Calculations on Li2IrGa (space group #216) (relaxed using the r2SCAN functional) with DFT-PBEsol yield an average Fermi velocity of 8.84 ×10⁵ m/s.

Calculations on D024 ZrPd3 (relaxed using the r2SCAN functional) with DFT-PBEsol yield an average Fermi velocity of 5.52 ×10⁵ m/s.